Simulation summary

BaSbAs (space group No. 65), pressurized to 4.5 GPa by MACE-MPA-0 (machine-learned potential) -> volume 30 Å³ per atom
intermetallic MgTaIr₂ (space group No. 139) by PBEsol -> theoretical band gap 0.0 eV
YNiInSi2 (space group I-4m2) by MACE-MPA-0 (machine-learned potential) -> lowest optical phonon at the zone centre (negative if imaginary) 53.39 cm⁻¹
CdZrCu4 (space group F-43m) by HSE06 -> density of states within about 0.2 eV of the Fermi level 0.139 states/eV per atom, shear modulus (Hill average) 62.05 GPa, Young's modulus (Hill average) 159.7 GPa, elastic constant C11 191.6 GPa, elastic constant C12 91.23 GPa, elastic constant C44 71.51 GPa
titanium selenide TiSe₂ (space group No. 136) by r2SCAN (remark: doubtful) -> lowest optical phonon at the zone centre (negative if imaginary) 27.06 cm⁻¹
tungsten platinum sulfide WPt₂S₆ (space group No. 12) by HISS -> theoretical band gap 0.0 eV
francium silver sulfide FrAg₃S₂ (space group No. 164) by PBEsol -> elastic constant C13 9.37 GPa, elastic constant C33 10.06 GPa, elastic constant C44 9.52 GPa, Poisson's ratio (Hill average) 0.257, longitudinal speed of sound in a polycrystal 2.047 km/s, transverse speed of sound in a polycrystal 1.170 km/s
radium calcium palladium oxide RaCaPd₂O₆ (space group No. 156) by MS1 -> hole mass (harmonic mean over directions) 2.842 m_e